Computed values

compound  symmetry  functional  cell volume per atom [Å3/atom]
monoclinic F₈MnSb₂  P2₁/c  PBE+U  17.7